Computed values

[r2SCAN] copper (Fm3̄m, No. 225), substitutional Mo-S pair (both on Cu sites), 108-site supercell, pair separation 2.38 Å, lattice-site separation 2.53 Å, 4 common host neighbors: change in relaxation volume upon pair formation = -0.2 Å3, largest displacement among the host lattice atoms = 0.14 Å, partial charge on molybdenum from Bader analysis = 0.63 e, d_min(Mo-Cu) = 2.57 Å, distance of the molybdenum atom from its nominal lattice position = 0.08 Å, partial charge on sulfur from Bader analysis = -0.77 e
[r2SCAN] aluminum (Fm3̄m, No. 225), pair of substitutional magnesium (replacing aluminum) and interstitial oxygen atoms, separated by 4.39 Å, 1 host atom adjacent to both, 4 Al around O, 108-site supercell: change in relaxation volume upon pair formation = 0.4 Å3, largest displacement among the host lattice atoms = 0.15 Å, partial charge on magnesium from Bader analysis = 1.50 e, d_min(Mg-Al) = 2.77 Å, distance of the magnesium atom from its nominal lattice position = 0.03 Å, partial charge on oxygen from Bader analysis = -1.86 e
[r2SCAN] ruthenium (P6₃/mmc, No. 194), pair of substitutional titanium atoms on the Ru sublattice, 96-site supercell, pair separation 2.81 Å, lattice-site separation 2.65 Å, 4 common host neighbors: change in relaxation volume upon pair formation = 0.3 Å3, largest displacement among the host lattice atoms = 0.03 Å, partial charge on titanium from Bader analysis = 1.40 e, d_min(Ti-Ru) = 2.60 Å, distance of the titanium atom from its nominal lattice position = 0.08 Å
[r2SCAN] CuAl2 (I4/mcm), Ti-Ti pair (Ti on Al's site), θ phase structure, 96-site supercell, 2.92 Å apart, on lattice sites 2.85 Å apart, sharing 2 host neighbours: change in relaxation volume upon pair formation = 0.0 Å3, largest displacement among the host lattice atoms = 0.12 Å, partial charge on titanium from Bader analysis = 1.11 e, d_min(Ti-Cu) = 2.65 Å, distance of the titanium atom from its nominal lattice position = 0.09 Å